First-principles data

With RPBE-D3//r2SCAN+rVV10, we obtain for AlMe3 adsorbed on bare β-Si3N4(0001) (undissociated, 0.67 molecules/nm²) (remark: not checked against measurements; counts from the monomer, though the vapour can be largely dimers; the surface is metastable, as it has a lower form; at best metastable, as a reacted form is lower in r2SCAN+rVV10) an adsorption energy (negative if bound) of -2.38 eV. Calculations on Hf(OMe)4 adsorbed on α-cristobalite SiO2(101) with 4.9 single silanols per nm² (undissociated, 0.61 molecules/nm²) with HSE06-D3//r2SCAN+rVV10 (remark: the same calculation in r2SCAN+rVV10 missed its lab check; counts from the monomer, though the vapour can be largely dimers) yield an adsorption energy (negative if bound) of -1.49 eV. With vdW-DF2, we obtain for EtI adsorbed on Mo(110), with half a layer of O in threefold hollows (2×1) (undissociated, 0.89 molecules/nm²) (remark: not checked against measurements) an adsorption energy (negative if bound) of -0.64 eV. Calculations on AlCl3 adsorbed on bare bixbyite In2O3(111) (coverage 0.56 per nm², intact) with HSE06-D3//r2SCAN+rVV10 (remark: not checked against measurements; counts from the monomer, though the vapour can be largely dimers) yield an adsorption energy (negative if bound) of -3.51 eV. With vdW-DF2, we obtain for Si₂Cl₆ on the TiN(111) surface with a full monolayer of O substituting for the next N layer (undissociated, 1.08 molecules/nm²) (remark: not checked against measurements; an idealized termination) an adsorption energy (negative if bound) of -0.53 eV. With r2SCAN+rVV10, we obtain for CF2 adsorbed on θ-TaN(0001), with a full layer of NH in the places of the next N (coverage 1.12 per nm², intact) (remark: not checked against measurements; an idealized termination; at best metastable, as a reacted form is lower in r2SCAN+rVV10; a bond of the surface opens) an adsorption energy (negative if bound) of -2.06 eV. With r2SCAN+rVV10//rev-vdW-DF2, we obtain for adsorbed HN(CH₃)₂ on the Si-terminated (011) facet of IrSi (axes chosen so that b < a < c) (remark: the same calculation in rev-vdW-DF2 missed its lab check) an adsorption energy E_ads (negative = bound) of -1.98 eV and a formation energy referenced to gas-phase CH₄, NH₃ and H₂ of 0.13 eV. Calculations on Sn(tBu)(NMe2)3 adsorbed on hydroxylated α-Al2O3(0001), with 15.3 bridging OH per nm² (undissociated, 0.73 molecules/nm²) with rev-vdW-DF2//r2SCAN+rVV10 (remark: not checked against measurements) yield an adsorption energy (negative if bound) of -0.94 eV. Calculations on Zr(NMe2)4 adsorbed on bare RuAl(110) (undissociated, 1.00 molecules/nm²) with vdW-DF2 (remark: the same calculation in r2SCAN+rVV10 missed its lab check) yield an adsorption energy (negative if bound) of -1.72 eV. With r2SCAN+rVV10//rev-vdW-DF2, we obtain for H₂ on Si-terminated MnP-type RhSi(011), axes b < a < c (remark: the same calculation in rev-vdW-DF2 missed its lab check) an adsorption energy E_ads (negative = bound) of -0.05 eV. Calculations on CO on Ru(0001) in the presence of 7.9 nm⁻² of preadsorbed CO (supercell area of 1.02 nm²) with r2SCAN+rVV10//rev-vdW-DF2 (remark: the same calculation in rev-vdW-DF2 missed its lab check on clean surfaces) yield an adsorption energy E_ads (negative = bound) of -1.89 eV and a change in E_ads with respect to the pristine surface (positive = less strongly bound) of 0.33 eV. With RPBE-D3//r2SCAN+rVV10, we obtain for atomic N adsorbed on hydroxylated rutile SnO2(110), with 4.7 terminal OH and 4.7 bridging OH per nm² (coverage 0.78 per nm²) (remark: not checked against measurements; the gap nearly closes, so it's sensitive to the cell and method; a lower structure may have been missed; depends on the slab's thickness; at best metastable, as a reacted form is lower in r2SCAN+rVV10; a bond of the surface opens) an adsorption energy (negative if bound) of -1.50 eV and an adsorption energy referenced to half a gas-phase N₂ molecule of 3.55 eV. With ωB97M-V//r2SCAN+rVV10, we obtain for CF2 adsorbed on bare Si0.5Ge0.5(100), with buckled dimers (p(2×2)) (coverage 0.82 per nm², intact) (remark: the same calculation in r2SCAN+rVV10 missed its lab check; one random arrangement of the alloy) an adsorption energy (negative if bound) of -1.90 eV. With optB88-vdW//rev-vdW-DF2, we obtain for C2H6 adsorbed on Rh(111) (remark: the same calculation in rev-vdW-DF2 missed its lab check) an adsorption energy E_ads (negative = bound) of -0.35 eV and a formation energy with CH₄(g) and H₂(g) as reference states of 0.36 eV. With rev-vdW-DF2, we obtain for SiH₃CH₃ on the mixed cobalt/silicon-terminated CoSi (100) surface (remark: this method missed its lab check) an adsorption energy E_ads (negative = bound) of -1.22 eV and a formation energy referenced to gas-phase CH₄, SiH₄ and H₂ of -0.97 eV. With rev-vdW-DF2, we obtain for CH₃CHCH₂ on Si-terminated NbSi₂(101̄2) (remark: this method missed its lab check) an adsorption energy E_ads (negative = bound) of -1.08 eV and a formation energy with CH₄(g) and H₂(g) as reference states of 1.75 eV.